Simulation summary

HSE06 run on substitutional In on the Si sublattice with added H, close to the interface of SiO₂ on Si(001) (model 3), 3.4 angstroms inside the silicon from interface 1 (remark: one site in one model; not checked against measurements) finished: energy of passivation with H₂ molecules as the source or sink of atoms (E_F midway between the Si VBM and CBM, negative if exothermic) = 0.21 eV
r2SCAN run on Cu-segregated Mo(110)/3C-SiC(111) coincidence interface, Si-terminated, 1 solute per 0.84 nm², 6:5 surface unit cell match, twist angle 19.5°, SiC strain 2.3% and 0.2% (remark: this method missed its lab check; an idealized interface, with no sites tried inside the SiC; includes a transfer of charge that parted faces wouldn't have) finished: Rice-Wang ΔW_sep per solute, solute retained on the cleaved SiC surface (< 0 embrittling) = -0.19 eV, change in work of separation per unit area, solute on the SiC fracture surface = -0.04 J/m^2